Relaxed structures from a DFT study of the reaction C4H10N* + H2 → BuNH2 + H* at a full inhibitor layer of butylamine (bound by BuNH2 → C4H10N* + ½ H2; 2.5 per nm²) on bare Ru(0001)

They can include metastable forms and reference structures, such as a clean host or a free molecule. Learned potentials proposed many of the starting structures, and made any amorphous part.

A slab (C16H42N4Ru100), relaxed in r2SCAN+rVV10 with the first 50 atoms held:
162
Lattice="13.485 0 0 -6.7425 11.6784 0 0 0 27.5" pbc="T T F"
Ru 0 1.557 6
Ru 2.697 1.557 6
Ru 5.394 1.557 6
Ru 8.091 1.557 6
Ru 10.788 1.557 6
Ru -1.349 3.893 6
Ru 1.348 3.893 6
Ru 4.045 3.893 6
Ru 6.742 3.893 6
Ru 9.439 3.893 6
Ru -2.697 6.229 6
Ru 0 6.229 6
Ru 2.697 6.229 6
Ru 5.394 6.229 6
Ru 8.091 6.229 6
Ru -4.046 8.564 6
Ru -1.349 8.564 6
Ru 1.348 8.564 6
Ru 4.045 8.564 6
Ru 6.742 8.564 6
Ru -5.394 10.9 6
Ru -2.697 10.9 6
Ru 0 10.9 6
Ru 2.697 10.9 6
Ru 5.394 10.9 6
Ru 1.348 0.779 8.126
Ru 4.045 0.779 8.126
Ru 6.742 0.779 8.126
Ru 9.439 0.779 8.126
Ru 12.136 0.779 8.126
Ru 0 3.114 8.126
Ru 2.697 3.114 8.126
Ru 5.394 3.114 8.126
Ru 8.091 3.114 8.126
Ru 10.788 3.114 8.126
Ru -1.349 5.45 8.126
Ru 1.348 5.45 8.126
Ru 4.045 5.45 8.126
Ru 6.742 5.45 8.126
Ru 9.439 5.45 8.126
Ru -2.697 7.786 8.126
Ru 0 7.786 8.126
Ru 2.697 7.786 8.126
Ru 5.394 7.786 8.126
Ru 8.091 7.786 8.126
Ru -4.046 10.121 8.126
Ru -1.349 10.121 8.126
Ru 1.348 10.121 8.126
Ru 4.045 10.121 8.126
Ru 6.742 10.121 8.126
Ru 10.793 1.549 10.247
Ru -1.347 3.891 10.235
Ru 1.345 3.884 10.249
Ru 6.749 3.902 10.232
Ru 5.389 6.224 10.238
Ru 8.088 6.217 10.247
Ru -4.045 8.56 10.249
Ru 1.361 8.56 10.237
Ru 4.043 8.565 10.247
Ru -5.391 10.901 10.239
Ru -2.692 10.903 10.227
Ru 2.69 10.903 10.239
Ru 5.387 10.914 10.246
Ru -0.01 1.548 10.252
Ru 2.702 1.557 10.253
Ru 5.396 1.551 10.257
Ru 8.089 1.561 10.263
Ru 4.043 3.898 10.25
Ru 9.437 3.894 10.264
Ru -2.691 6.222 10.256
Ru 0.003 6.222 10.252
Ru 2.696 6.236 10.256
Ru -1.352 8.571 10.251
Ru 6.744 8.556 10.266
Ru -0.015 10.898 10.259
Ru 1.357 0.787 12.326
Ru 4.038 0.799 12.286
Ru 6.747 0.766 12.348
Ru 9.45 0.777 12.289
Ru -0.01 3.13 12.282
Ru 2.73 3.102 12.281
Ru 5.361 3.128 12.282
Ru 8.1 3.109 12.284
Ru 10.799 3.114 12.296
Ru -1.344 5.45 12.289
Ru 1.354 5.432 12.344
Ru 4.058 5.428 12.287
Ru -2.667 7.78 12.287
Ru -0.016 7.778 12.268
Ru 5.382 7.774 12.299
Ru 8.097 7.786 12.304
Ru -4.022 10.103 12.301
Ru 1.376 10.118 12.273
Ru 4.028 10.127 12.307
Ru 6.742 10.106 12.31
Ru 12.126 0.822 12.403
Ru 6.742 5.441 12.374
Ru 9.455 5.459 12.35
Ru 2.692 7.792 12.383
Ru -1.362 10.108 12.375
H -5.401 9.37 13.368
H 5.401 9.405 13.353
N 6.717 0.636 14.52
N 1.234 0.776 14.493
C 6.89 5.376 14.543
N 1.399 5.504 14.524
N 9.35 5.585 14.533
C 2.373 7.756 14.545
C -1.06 10.093 14.527
H 9.561 0.614 14.601
C 12.26 1.041 14.58
H 10.942 2.774 14.617
H -0.014 9.745 14.631
H 0.257 2.609 14.689
H 7.678 3.356 14.668
H 5.923 3.486 14.747
H 8.036 7.199 14.71
H 1.32 8.072 14.654
H 7.619 0.251 14.787
H 2.13 1.103 14.845
H 1.481 4.545 14.848
H 0.476 5.838 14.794
H -3.334 6.134 14.831
H -2.032 8.191 14.821
H 3.316 9.678 14.842
H -3.805 10.048 14.818
H -5.613 11.481 14.773
H 12.163 0.006 14.945
H 4.699 0.315 14.902
H 6.684 1.582 14.886
H 9.49 4.642 14.888
H 3.41 5.877 14.897
H 5.993 5.893 14.901
H 5.137 7.86 14.897
C 0.12 1.568 15.036
C 6.853 3.957 15.109
C 8.086 6.155 15.053
C 2.445 6.355 15.118
C -1.09 11.49 15.114
C 11.173 1.885 15.245
C 3.211 8.729 15.387
C -1.924 9.143 15.367
C 9.902 1.114 15.527
C -3.299 9.687 15.724
C 4.59 8.216 15.778
H 9.096 1.757 15.891
H 0.181 1.59 16.14
H 11.546 2.309 16.193
H 8.128 6.188 16.155
H 2.327 6.365 16.218
H -3.937 8.918 16.167
H 5.193 9.007 16.231
H -0.961 11.466 16.213
H 10.078 0.321 16.26
H -1.393 8.894 16.301
H 2.66 8.974 16.311
H -3.237 10.518 16.432
H 4.531 7.388 16.489
C 6.908 3.843 16.636
H 6.742 2.813 16.966
H 7.874 4.158 17.039
H 6.137 4.468 17.093

A slab (C16H42N4Ru100), relaxed in r2SCAN+rVV10 with the first 50 atoms held:
162
Lattice="13.485 0 0 -6.7425 11.6784 0 0 0 27.5" pbc="T T F"
Ru 0 1.557 6
Ru 2.697 1.557 6
Ru 5.394 1.557 6
Ru 8.091 1.557 6
Ru 10.788 1.557 6
Ru -1.349 3.893 6
Ru 1.348 3.893 6
Ru 4.045 3.893 6
Ru 6.742 3.893 6
Ru 9.439 3.893 6
Ru -2.697 6.229 6
Ru 0 6.229 6
Ru 2.697 6.229 6
Ru 5.394 6.229 6
Ru 8.091 6.229 6
Ru -4.046 8.564 6
Ru -1.349 8.564 6
Ru 1.348 8.564 6
Ru 4.045 8.564 6
Ru 6.742 8.564 6
Ru -5.394 10.9 6
Ru -2.697 10.9 6
Ru 0 10.9 6
Ru 2.697 10.9 6
Ru 5.394 10.9 6
Ru 1.348 0.779 8.126
Ru 4.045 0.779 8.126
Ru 6.742 0.779 8.126
Ru 9.439 0.779 8.126
Ru 12.136 0.779 8.126
Ru 0 3.114 8.126
Ru 2.697 3.114 8.126
Ru 5.394 3.114 8.126
Ru 8.091 3.114 8.126
Ru 10.788 3.114 8.126
Ru -1.349 5.45 8.126
Ru 1.348 5.45 8.126
Ru 4.045 5.45 8.126
Ru 6.742 5.45 8.126
Ru 9.439 5.45 8.126
Ru -2.697 7.786 8.126
Ru 0 7.786 8.126
Ru 2.697 7.786 8.126
Ru 5.394 7.786 8.126
Ru 8.091 7.786 8.126
Ru -4.046 10.121 8.126
Ru -1.349 10.121 8.126
Ru 1.348 10.121 8.126
Ru 4.045 10.121 8.126
Ru 6.742 10.121 8.126
Ru -0.007 1.548 10.247
Ru 10.792 1.548 10.24
Ru -1.346 3.892 10.233
Ru 1.347 3.883 10.247
Ru 4.043 3.897 10.25
Ru 6.75 3.901 10.231
Ru 0.002 6.225 10.249
Ru 5.39 6.223 10.24
Ru 8.089 6.217 10.249
Ru 1.36 8.558 10.239
Ru -5.389 10.899 10.243
Ru -2.693 10.903 10.224
Ru 2.687 10.903 10.248
Ru 5.39 10.909 10.246
Ru 2.703 1.555 10.252
Ru 5.395 1.55 10.26
Ru 8.09 1.561 10.259
Ru 9.436 3.895 10.259
Ru -2.691 6.222 10.253
Ru 2.694 6.241 10.258
Ru -4.044 8.561 10.251
Ru -1.354 8.573 10.25
Ru 4.037 8.561 10.255
Ru 6.742 8.556 10.27
Ru -0.017 10.898 10.263
Ru 1.351 0.792 12.332
Ru 4.039 0.794 12.291
Ru 6.754 0.775 12.346
Ru 9.452 0.79 12.281
Ru -0.013 3.127 12.28
Ru 2.73 3.092 12.278
Ru 5.368 3.126 12.284
Ru 8.101 3.109 12.28
Ru 10.801 3.115 12.287
Ru -1.343 5.448 12.289
Ru 1.349 5.424 12.333
Ru 4.053 5.43 12.287
Ru 9.456 5.457 12.349
Ru -2.663 7.78 12.283
Ru -0.019 7.766 12.266
Ru 5.383 7.777 12.302
Ru 8.102 7.786 12.306
Ru -4.012 10.106 12.307
Ru 1.367 10.119 12.284
Ru 4.031 10.13 12.306
Ru 6.747 10.101 12.315
Ru 12.125 0.809 12.378
Ru 6.744 5.446 12.371
Ru 2.698 7.786 12.416
Ru -1.348 10.107 12.38
H -5.378 9.389 13.378
H 5.412 9.361 13.362
N 6.806 0.661 14.523
N 1.181 0.798 14.504
C 12.204 0.944 14.548
N 1.461 5.416 14.495
C 6.871 5.465 14.546
N 9.343 5.593 14.53
H 0.204 9.764 14.524
C -0.869 10.063 14.499
C 2.573 7.608 14.612
H 3.328 10.377 14.648
H 0.112 2.586 14.716
H 10.952 2.7 14.697
H 3.525 5.647 14.699
H 8.082 7.251 14.675
H 7.746 0.344 14.754
H 10.089 1.176 14.79
H 7.61 3.446 14.808
H 5.859 3.591 14.767
H 1.477 4.443 14.788
H 0.588 5.821 14.828
H -3.326 6.119 14.83
H -1.651 8.083 14.844
H -5.616 11.498 14.781
H 2.057 1.168 14.863
H 6.711 1.605 14.886
H 9.449 4.65 14.895
H 5.998 6.045 14.874
H 1.568 7.985 14.873
H -3.607 9.735 14.898
H 5.419 11.577 14.884
H 4.83 0.22 14.994
C 0.021 1.534 15.047
C 2.606 6.156 15.045
C 8.096 6.211 15.037
C 11.005 1.682 15.135
H 4.596 8.241 15.09
C -0.927 11.438 15.138
C 6.768 4.072 15.169
C -1.612 9.045 15.376
C 3.577 8.378 15.473
C 3.277 9.857 15.618
C -3.02 9.461 15.784
H 2.264 10.008 16.01
H 0.082 1.536 16.148
H 2.598 6.075 16.147
H 8.14 6.267 16.138
H -0.738 11.377 16.226
H -3.546 8.647 16.29
H -1.024 8.863 16.292
H 3.982 10.345 16.294
H 3.578 7.939 16.485
H -3.008 10.318 16.463
C 10.955 1.809 16.662
C 6.714 4.028 16.699
H 9.99 2.209 16.985
H 11.73 2.478 17.043
H 11.09 0.836 17.141
H 6.543 3.01 17.062
H 5.901 4.657 17.07
H 7.642 4.381 17.155

A slab (C12H31N3Ru100), relaxed in r2SCAN+rVV10 with the first 50 atoms held:
146
Lattice="13.485 0 0 -6.7425 11.6784 0 0 0 27.5" pbc="T T F"
Ru 0 1.557 6
Ru 2.697 1.557 6
Ru 5.394 1.557 6
Ru 8.091 1.557 6
Ru 10.788 1.557 6
Ru -1.349 3.893 6
Ru 1.348 3.893 6
Ru 4.045 3.893 6
Ru 6.742 3.893 6
Ru 9.439 3.893 6
Ru -2.697 6.229 6
Ru 0 6.229 6
Ru 2.697 6.229 6
Ru 5.394 6.229 6
Ru 8.091 6.229 6
Ru -4.046 8.564 6
Ru -1.349 8.564 6
Ru 1.348 8.564 6
Ru 4.045 8.564 6
Ru 6.742 8.564 6
Ru -5.394 10.9 6
Ru -2.697 10.9 6
Ru 0 10.9 6
Ru 2.697 10.9 6
Ru 5.394 10.9 6
Ru 1.348 0.779 8.126
Ru 4.045 0.779 8.126
Ru 6.742 0.779 8.126
Ru 9.439 0.779 8.126
Ru 12.136 0.779 8.126
Ru 0 3.114 8.126
Ru 2.697 3.114 8.126
Ru 5.394 3.114 8.126
Ru 8.091 3.114 8.126
Ru 10.788 3.114 8.126
Ru -1.349 5.45 8.126
Ru 1.348 5.45 8.126
Ru 4.045 5.45 8.126
Ru 6.742 5.45 8.126
Ru 9.439 5.45 8.126
Ru -2.697 7.786 8.126
Ru 0 7.786 8.126
Ru 2.697 7.786 8.126
Ru 5.394 7.786 8.126
Ru 8.091 7.786 8.126
Ru -4.046 10.121 8.126
Ru -1.349 10.121 8.126
Ru 1.348 10.121 8.126
Ru 4.045 10.121 8.126
Ru 6.742 10.121 8.126
Ru 5.393 1.55 10.246
Ru 10.789 1.554 10.241
Ru -1.344 3.892 10.243
Ru 6.75 3.893 10.245
Ru 8.095 6.23 10.244
Ru 1.355 8.559 10.238
Ru 4.044 8.561 10.244
Ru -2.695 10.901 10.234
Ru 2.696 10.901 10.245
Ru -0.009 1.555 10.254
Ru 2.701 1.558 10.258
Ru 8.092 1.563 10.256
Ru 1.341 3.885 10.252
Ru 4.043 3.897 10.259
Ru 9.434 3.897 10.254
Ru -2.7 6.227 10.257
Ru 0.001 6.226 10.255
Ru 2.692 6.239 10.25
Ru 5.393 6.229 10.254
Ru -4.047 8.559 10.251
Ru -1.354 8.572 10.25
Ru 6.748 8.562 10.258
Ru -5.398 10.898 10.252
Ru -0.014 10.899 10.259
Ru 5.396 10.912 10.251
Ru 1.348 0.781 12.34
Ru 4.037 0.805 12.288
Ru 6.753 0.78 12.343
Ru 9.449 0.778 12.288
Ru -0.01 3.133 12.292
Ru 2.715 3.1 12.285
Ru 5.38 3.116 12.314
Ru 8.11 3.131 12.293
Ru 10.782 3.131 12.299
Ru 4.054 5.432 12.305
Ru 9.446 5.446 12.309
Ru -1.37 5.45 12.294
Ru 6.771 5.451 12.326
Ru -2.696 7.759 12.298
Ru -0.023 7.783 12.274
Ru 5.418 7.796 12.301
Ru 8.087 7.775 12.304
Ru -4.046 10.097 12.293
Ru 1.371 10.123 12.276
Ru 4.039 10.121 12.29
Ru 6.747 10.08 12.282
Ru 12.123 0.781 12.371
Ru 1.347 5.445 12.351
Ru 2.702 7.799 12.365
Ru -1.355 10.124 12.372
H 5.411 4.665 13.393
C 12.239 0.615 14.533
N 1.209 0.75 14.519
N 6.721 0.713 14.518
N 1.411 5.587 14.532
C 2.534 7.781 14.531
C -1.086 10.165 14.527
H 10.824 3.059 14.606
H 5.365 7.768 14.553
H -3.909 9.857 14.579
H 1.527 8.2 14.701
H -0.05 9.796 14.656
H 5.654 11.212 14.692
H 7.626 0.346 14.806
H 10.102 0.583 14.785
H 6.668 1.675 14.843
H -0.038 2.388 14.843
H 0.513 5.983 14.806
H 3.588 9.647 14.776
H -5.439 11.455 14.804
H 4.695 0.407 14.851
H 2.033 1.239 14.86
H 1.43 4.632 14.879
H 3.447 5.842 14.878
H -1.996 8.242 14.901
C -0.026 1.316 15.096
C 2.518 6.379 15.108
C -1.105 11.572 15.095
C 10.978 0.996 15.315
C 3.515 8.677 15.296
C -1.981 9.24 15.359
C 10.774 2.484 15.547
C 4.905 8.1 15.502
C -3.41 9.718 15.556
H 5.585 8.839 15.931
H 9.795 2.693 15.984
H -4.006 8.981 16.099
H -3.457 10.667 16.099
H 0.012 1.237 16.198
H 11.535 2.906 16.208
H 2.417 6.403 16.208
H 4.898 7.224 16.154
H -1.011 11.559 16.197
H 10.992 0.493 16.297
H 3.094 8.912 16.288
H -1.529 9.11 16.357

A slab (C12H31N3Ru100), relaxed in r2SCAN+rVV10 with the first 50 atoms held:
146
Lattice="13.485 0 0 -6.7425 11.6784 0 0 0 27.5" pbc="T T F"
Ru 0 1.557 6
Ru 2.697 1.557 6
Ru 5.394 1.557 6
Ru 8.091 1.557 6
Ru 10.788 1.557 6
Ru -1.348 3.893 6
Ru 1.348 3.893 6
Ru 4.045 3.893 6
Ru 6.742 3.893 6
Ru 9.44 3.893 6
Ru -2.697 6.228 6
Ru 0 6.228 6
Ru 2.697 6.228 6
Ru 5.394 6.228 6
Ru 8.091 6.228 6
Ru -4.045 8.564 6
Ru -1.348 8.564 6
Ru 1.348 8.564 6
Ru 4.045 8.564 6
Ru 6.742 8.564 6
Ru -5.394 10.9 6
Ru -2.697 10.9 6
Ru 0 10.9 6
Ru 2.697 10.9 6
Ru 5.394 10.9 6
Ru 1.348 0.779 8.126
Ru 4.045 0.779 8.126
Ru 6.742 0.779 8.126
Ru 9.44 0.779 8.126
Ru 12.136 0.779 8.126
Ru 0 3.114 8.126
Ru 2.697 3.114 8.126
Ru 5.394 3.114 8.126
Ru 8.091 3.114 8.126
Ru 10.788 3.114 8.126
Ru -1.348 5.45 8.126
Ru 1.348 5.45 8.126
Ru 4.045 5.45 8.126
Ru 6.742 5.45 8.126
Ru 9.44 5.45 8.126
Ru -2.697 7.786 8.126
Ru 0 7.786 8.126
Ru 2.697 7.786 8.126
Ru 5.394 7.786 8.126
Ru 8.091 7.786 8.126
Ru -4.045 10.121 8.126
Ru -1.348 10.121 8.126
Ru 1.348 10.121 8.126
Ru 4.045 10.121 8.126
Ru 6.742 10.121 8.126
Ru 10.788 1.555 10.242
Ru -1.344 3.891 10.245
Ru 6.751 3.894 10.241
Ru 2.695 6.238 10.248
Ru -1.355 8.572 10.25
Ru 1.356 8.559 10.237
Ru 4.045 8.561 10.246
Ru -5.398 10.898 10.25
Ru -2.697 10.896 10.235
Ru 2.696 10.902 10.244
Ru -0.009 1.556 10.251
Ru 2.703 1.558 10.263
Ru 5.396 1.554 10.253
Ru 8.093 1.565 10.254
Ru 1.337 3.889 10.251
Ru 4.044 3.897 10.259
Ru 9.433 3.897 10.256
Ru -2.699 6.227 10.257
Ru 0.001 6.226 10.254
Ru 5.394 6.231 10.251
Ru 8.092 6.228 10.251
Ru -4.046 8.561 10.251
Ru 6.75 8.562 10.259
Ru -0.014 10.898 10.255
Ru 5.394 10.91 10.25
Ru 1.342 0.776 12.337
Ru 4.04 0.78 12.303
Ru 6.76 0.773 12.344
Ru 9.448 0.778 12.288
Ru -0.013 3.131 12.292
Ru 2.705 3.117 12.299
Ru 5.404 3.149 12.316
Ru 8.094 3.136 12.295
Ru 10.782 3.129 12.301
Ru 1.351 5.449 12.349
Ru 4.076 5.441 12.289
Ru 6.747 5.443 12.305
Ru -1.367 5.451 12.295
Ru 9.442 5.451 12.308
Ru -2.695 7.761 12.3
Ru -0.023 7.781 12.273
Ru 5.421 7.785 12.301
Ru 8.092 7.774 12.307
Ru -4.052 10.098 12.293
Ru 1.371 10.123 12.274
Ru 4.038 10.122 12.291
Ru 6.747 10.082 12.282
Ru 12.123 0.781 12.37
Ru 2.706 7.798 12.366
Ru -1.35 10.119 12.368
H 4.037 2.35 13.4
C 12.243 0.634 14.534
N 6.731 0.688 14.521
N 1.213 0.763 14.516
N 1.451 5.571 14.529
C 2.565 7.765 14.532
C -1.063 10.129 14.522
H 10.831 3.079 14.577
H 5.395 7.757 14.552
H -0.032 9.746 14.647
H -3.877 9.908 14.584
H 1.555 8.166 14.717
H 5.656 11.232 14.7
H 7.646 0.34 14.8
H 10.107 0.601 14.795
H 2.039 1.253 14.849
H 6.665 1.65 14.845
H -0.029 2.407 14.826
H 3.5 5.822 14.817
H 0.563 5.971 14.825
H 3.613 9.637 14.778
H -5.438 11.471 14.807
H 4.718 0.355 14.902
H 1.474 4.613 14.867
H -2.007 8.214 14.863
C -0.02 1.338 15.088
C 2.574 6.354 15.085
C -1.073 11.528 15.111
C 10.984 1.024 15.315
C 3.543 8.665 15.295
C -1.971 9.204 15.341
C 10.779 2.515 15.525
C 4.935 8.094 15.5
C -3.39 9.704 15.556
H 5.615 8.836 15.924
H 9.8 2.732 15.958
H -4.006 8.954 16.057
H -3.419 10.625 16.145
H 0.019 1.27 16.192
H 11.541 2.947 16.179
H 2.51 6.355 16.189
H 4.932 7.221 16.157
H -0.949 11.497 16.209
H 11.003 0.536 16.304
H 3.122 8.897 16.288
H -1.516 9.042 16.333

A slab (C16H40N4Ru100), relaxed in r2SCAN+rVV10 with the first 50 atoms held:
160
Lattice="13.485 0 0 -6.7425 11.6784 0 0 0 27.5" pbc="T T F"
Ru 0 1.557 6
Ru 2.697 1.557 6
Ru 5.394 1.557 6
Ru 8.091 1.557 6
Ru 10.788 1.557 6
Ru -1.349 3.893 6
Ru 1.348 3.893 6
Ru 4.045 3.893 6
Ru 6.742 3.893 6
Ru 9.439 3.893 6
Ru -2.697 6.229 6
Ru 0 6.229 6
Ru 2.697 6.229 6
Ru 5.394 6.229 6
Ru 8.091 6.229 6
Ru -4.046 8.564 6
Ru -1.349 8.564 6
Ru 1.348 8.564 6
Ru 4.045 8.564 6
Ru 6.742 8.564 6
Ru -5.394 10.9 6
Ru -2.697 10.9 6
Ru 0 10.9 6
Ru 2.697 10.9 6
Ru 5.394 10.9 6
Ru 1.348 0.779 8.126
Ru 4.045 0.779 8.126
Ru 6.742 0.779 8.126
Ru 9.439 0.779 8.126
Ru 12.136 0.779 8.126
Ru 0 3.114 8.126
Ru 2.697 3.114 8.126
Ru 5.394 3.114 8.126
Ru 8.091 3.114 8.126
Ru 10.788 3.114 8.126
Ru -1.349 5.45 8.126
Ru 1.348 5.45 8.126
Ru 4.045 5.45 8.126
Ru 6.742 5.45 8.126
Ru 9.439 5.45 8.126
Ru -2.697 7.786 8.126
Ru 0 7.786 8.126
Ru 2.697 7.786 8.126
Ru 5.394 7.786 8.126
Ru 8.091 7.786 8.126
Ru -4.046 10.121 8.126
Ru -1.349 10.121 8.126
Ru 1.348 10.121 8.126
Ru 4.045 10.121 8.126
Ru 6.742 10.121 8.126
Ru 10.786 1.553 10.243
Ru -1.346 3.897 10.237
Ru 1.344 3.877 10.244
Ru 4.038 3.897 10.245
Ru 6.746 3.898 10.233
Ru 5.393 6.23 10.241
Ru 8.085 6.221 10.248
Ru 1.363 8.561 10.241
Ru 4.049 8.561 10.236
Ru -5.396 10.902 10.25
Ru -2.693 10.899 10.238
Ru 2.7 10.905 10.24
Ru 5.396 10.915 10.248
Ru -0.011 1.55 10.253
Ru 2.698 1.554 10.261
Ru 5.393 1.551 10.258
Ru 8.09 1.56 10.262
Ru 9.429 3.897 10.256
Ru -2.695 6.228 10.257
Ru -0.002 6.225 10.256
Ru 2.699 6.236 10.256
Ru -4.045 8.559 10.256
Ru -1.352 8.566 10.268
Ru 6.741 8.56 10.257
Ru -0.01 10.896 10.263
Ru 1.344 0.783 12.341
Ru 4.037 0.802 12.293
Ru 9.443 0.786 12.292
Ru -0.023 3.127 12.285
Ru 2.726 3.108 12.285
Ru 5.356 3.135 12.282
Ru 8.098 3.102 12.284
Ru 10.8 3.12 12.287
Ru -1.356 5.443 12.287
Ru 1.352 5.409 12.327
Ru 4.059 5.432 12.286
Ru -2.693 7.784 12.293
Ru 0.015 7.787 12.312
Ru 5.377 7.797 12.285
Ru 8.075 7.809 12.293
Ru -4.052 10.099 12.293
Ru 1.388 10.144 12.277
Ru 4.054 10.111 12.284
Ru 6.735 10.075 12.285
Ru 6.74 0.777 12.352
Ru 12.111 0.781 12.381
Ru 6.734 5.45 12.375
Ru 9.447 5.457 12.352
Ru 2.663 7.796 12.367
Ru -1.382 10.125 12.379
H 0.653 7.862 14.292
C 1.793 7.832 14.354
N 6.642 0.691 14.533
N 1.204 0.793 14.52
N 1.324 5.43 14.508
C 6.849 5.494 14.546
N 9.315 5.607 14.528
C -1.239 10.193 14.545
C 12.238 0.647 14.551
H 10.793 3.043 14.602
H 8.065 7.281 14.633
H -4.081 9.926 14.608
H 0.336 5.485 14.746
H -0.223 9.811 14.704
H 1.964 9.971 14.67
H 5.667 11.248 14.717
H 7.519 0.273 14.837
H 4.593 0.479 14.806
H 2.03 1.288 14.847
H -0.046 2.435 14.813
H 7.573 3.471 14.814
H 5.825 3.637 14.806
H 1.669 4.528 14.823
H -3.347 6.122 14.829
H 4.29 9.075 14.822
H -5.448 11.504 14.819
H 10.108 0.577 14.86
H 6.635 1.648 14.873
H 9.401 4.667 14.907
H 5.973 6.078 14.861
H -2.194 8.297 14.893
C 8.075 6.247 15.021
C -0.029 1.368 15.09
H 3.136 6.287 15.055
C 2.074 6.541 15.113
C -1.236 11.608 15.088
C 6.747 4.109 15.185
C 2.161 9.037 15.227
C 10.988 1.016 15.357
C -2.157 9.288 15.372
C 10.759 2.504 15.566
C -3.571 9.8 15.581
C 3.613 9.062 15.686
H 9.782 2.691 16.023
H 8.122 6.33 16.12
H 1.505 9.062 16.114
H -3.582 10.761 16.102
H 0.017 1.315 16.195
H 11.523 2.954 16.206
H 1.804 6.639 16.18
H -4.176 9.096 16.158
H -1.179 11.615 16.194
H 3.862 8.18 16.281
H 3.814 9.945 16.295
H 11.041 0.542 16.351
H -1.702 9.128 16.366
C 6.728 4.079 16.716
H 6.535 3.07 17.091
H 7.676 4.409 17.148
H 5.943 4.734 17.102

A slab (C12H31N3Ru100), relaxed in r2SCAN+rVV10 with the first 50 atoms held:
146
Lattice="13.485 0 0 -6.7425 11.6784 0 0 0 27.5" pbc="T T F"
Ru 0 1.557 6
Ru 2.697 1.557 6
Ru 5.394 1.557 6
Ru 8.091 1.557 6
Ru 10.788 1.557 6
Ru -1.349 3.893 6
Ru 1.348 3.893 6
Ru 4.045 3.893 6
Ru 6.742 3.893 6
Ru 9.439 3.893 6
Ru -2.697 6.229 6
Ru 0 6.229 6
Ru 2.697 6.229 6
Ru 5.394 6.229 6
Ru 8.091 6.229 6
Ru -4.046 8.564 6
Ru -1.349 8.564 6
Ru 1.348 8.564 6
Ru 4.045 8.564 6
Ru 6.742 8.564 6
Ru -5.394 10.9 6
Ru -2.697 10.9 6
Ru 0 10.9 6
Ru 2.697 10.9 6
Ru 5.394 10.9 6
Ru 1.348 0.779 8.126
Ru 4.045 0.779 8.126
Ru 6.742 0.779 8.126
Ru 9.439 0.779 8.126
Ru 12.136 0.779 8.126
Ru 0 3.114 8.126
Ru 2.697 3.114 8.126
Ru 5.394 3.114 8.126
Ru 8.091 3.114 8.126
Ru 10.788 3.114 8.126
Ru -1.349 5.45 8.126
Ru 1.348 5.45 8.126
Ru 4.045 5.45 8.126
Ru 6.742 5.45 8.126
Ru 9.439 5.45 8.126
Ru -2.697 7.786 8.126
Ru 0 7.786 8.126
Ru 2.697 7.786 8.126
Ru 5.394 7.786 8.126
Ru 8.091 7.786 8.126
Ru -4.046 10.121 8.126
Ru -1.349 10.121 8.126
Ru 1.348 10.121 8.126
Ru 4.045 10.121 8.126
Ru 6.742 10.121 8.126
Ru 5.395 1.555 10.247
Ru 10.791 1.553 10.245
Ru -1.341 3.892 10.239
Ru 6.742 3.898 10.231
Ru 8.092 6.229 10.248
Ru -4.046 8.561 10.249
Ru -1.353 8.572 10.25
Ru 1.357 8.558 10.238
Ru 4.046 8.562 10.246
Ru -2.697 10.898 10.231
Ru 2.697 10.896 10.24
Ru -0.007 1.555 10.257
Ru 2.705 1.56 10.258
Ru 8.092 1.562 10.258
Ru 1.342 3.886 10.252
Ru 4.044 3.897 10.254
Ru 9.436 3.895 10.26
Ru -2.698 6.228 10.255
Ru 0.001 6.225 10.255
Ru 2.697 6.238 10.252
Ru 5.396 6.23 10.254
Ru 6.748 8.562 10.262
Ru -5.397 10.897 10.251
Ru -0.014 10.898 10.255
Ru 5.394 10.914 10.254
Ru 1.362 0.781 12.333
Ru 4.048 0.803 12.285
Ru 6.743 0.777 12.337
Ru 9.451 0.765 12.303
Ru -0.017 3.13 12.295
Ru 2.731 3.106 12.285
Ru 5.381 3.137 12.293
Ru 8.081 3.147 12.312
Ru 10.802 3.137 12.316
Ru -1.373 5.45 12.294
Ru 4.071 5.421 12.29
Ru 6.755 5.442 12.304
Ru 9.448 5.463 12.31
Ru -2.693 7.758 12.296
Ru -0.022 7.782 12.275
Ru 5.421 7.783 12.303
Ru 8.093 7.772 12.305
Ru -4.043 10.095 12.291
Ru 1.366 10.123 12.275
Ru 4.039 10.124 12.292
Ru 6.745 10.083 12.287
Ru 12.141 0.776 12.387
Ru 1.352 5.442 12.35
Ru 2.706 7.799 12.366
Ru -1.352 10.123 12.371
H 9.381 2.341 13.351
C 12.333 0.541 14.549
N 1.299 0.728 14.507
N 6.729 0.716 14.51
N 1.432 5.577 14.529
C 2.557 7.769 14.531
C -1.051 10.158 14.522
H 5.386 7.735 14.553
H -3.863 9.816 14.597
H -0.008 9.802 14.64
H 1.55 8.183 14.713
H 5.78 11.135 14.661
H 7.644 0.365 14.789
H 2.116 1.239 14.83
H 6.669 1.68 14.829
H 3.476 5.823 14.835
H 0.542 5.977 14.819
H 3.623 9.631 14.771
H -5.314 11.435 14.78
H 4.712 0.387 14.864
H 10.197 0.52 14.853
H 0.023 2.328 14.892
H 11.044 2.987 14.884
H 1.452 4.621 14.87
H -1.932 8.222 14.901
C 0.062 1.251 15.113
C 2.552 6.361 15.091
C -1.08 11.563 15.096
C 3.543 8.662 15.292
C 11.093 0.866 15.391
C -1.925 9.219 15.361
C 4.929 8.077 15.501
C -3.359 9.679 15.572
C 10.934 2.335 15.761
H 5.616 8.812 15.926
H -3.941 8.932 16.114
H -3.412 10.623 16.122
H 0.116 1.139 16.211
H 9.947 2.533 16.185
H 2.475 6.369 16.194
H 4.914 7.204 16.158
H -0.975 11.547 16.196
H 11.125 0.274 16.32
H 3.124 8.903 16.284
H -1.463 9.093 16.354
H 11.68 2.65 16.495
